First-principles data

According to r2SCAN meta-GGA, Ti<sub>5</sub>Sn<sub>2</sub>H<sub>8</sub> in P4/mmm has a magnetic moment per atom of 0.00 μB per atom.
According to r²SCAN+rVV10, Ba<sub>3</sub>Th<sub>3</sub>Au<sub>6</sub>Sb<sub>8</sub> in R3 has a magnetic moment per atom of 0.00 μB per atom.